According to r2SCAN+U, Cs2U3Si2O13 (R-3m) has a calculated bandgap of 1.79 eV.

According to HSE, LiClO<sub>4</sub> (No. 62) has a magnetic moment per atom of 0.00 μ_B/atom.